According to r²SCAN, Cd2Mg6S5Te3 (P3m1, no. 156) (biaxially strained by -0.5% in the (0001) plane) has a V/N of 26.9 A^3/atom. At the r²SCAN level, the hafnium zirconium titanium silicide Hf2ZrTiSi4 (Pm, no. 6) (-4.5% uniaxial deformation along [100], cell otherwise fixed) shows a density of states within about 0.2 eV of the Fermi energy of 0.217 states/eV per atom and a uniaxial stress (tension positive) of -16.75 GPa. At the GGA-PBEsol level, Au2SiSe3 (Cmc21, no. 36) (in the unit cell of Ag2SiSe3) shows a CBM effective mass of 0.38 m₀. At the BLYP level, the silver thallium titanium sulfide Ag3TlTiS4 (P-43m, no. 215) shows a computed band gap of 1.43 eV. According to SevenNet-0 (machine-learned potential), intermetallic NbPtNi2Al4 (R3m, no. 160) has a formation energy of -0.65 eV atom⁻¹. According to rVV10, C18H10Cl2O2Se2 (P-1, no. 2) (under 1 GPa pressure) has a CBM effective mass of 4.26 m₀. According to vdW-DF3-opt1, the lead cadmium telluride Pb3CdTe4 (Amm2, no. 38) (remark: doubtful: it includes the strain energy of another functional's geometry) has a formation energy of -0.29 eV atom⁻¹. According to GGA-PBEsol, Bi5GeS5 (C2/m, no. 12) has a reflectivity at 589 nm of 62.54 %, a refractive index at a wavelength of 589 nm of 3.991, an optical constant k at λ = 589 nm of 4.207, a refractive index at a wavelength of 193 nm of 1.094 and an optical constant k at λ = 193 nm of 1.273. At the GGA-PBEsol level, sodium thioarsenate (Pmn21, no. 31) shows a formation energy of -0.71 eV atom⁻¹. At the PET-OMat-S (machine-learned potential) level, intermetallic Pt3Ir2PdNi6 (Pmm2, no. 25) shows a modulus of rigidity (Hill average) of 93.14 GPa, a VRH-averaged elastic modulus E of 244.4 GPa, a Poisson's ratio from the Hill-averaged bulk and shear moduli of 0.312, a longitudinal wave velocity of the polycrystalline aggregate of 4.759 km/s, a vt (polycrystal) of 2.487 km/s and a ΘD (elastic) of 351.2 K. According to LDA, intermetallic Y4PtAl3 (Pmm2, no. 25) (biaxially strained by -1.5% in the (010) plane) has a density of states within about 0.2 eV of the Fermi energy of 0.869 states/eV per atom. At the GFN1-xTB (tight binding) level, B5P3As2 (C2) shows a K0 of 158 GPa.